With WC, we obtain for trigonal BaSn₂Te₃ (#164) (P3m1-type order, 17% pairs of dissimilar atoms) (remark: doubtful: it includes the strain energy of another functional's geometry) a total energy with respect to the P3̄m1 configuration with 33% unlike-atom pairs of -12.07 meV/atom.
Calculations on trigonal SeSn₃Te₂ (#164) (P3m1-type order, 17% pairs of dissimilar atoms) with SOGGA yield a total energy with respect to the P3̄m1 configuration with 33% unlike-atom pairs of 1.340 meV/atom.